Q: What does WC give for the (112̄0) hexagonal BaCuSb surface (P6₃/mmc, #194) (9.1 Å thick film)?
A: The calculated bandgap energy is 0.6 eV.

Task: estimate the WC result for the (110) monoclinic Ca₃Au₄Ge₂ surface (C2/m, #12) (8.2 Å thick film).
Answer: calculated bandgap energy 0.0 eV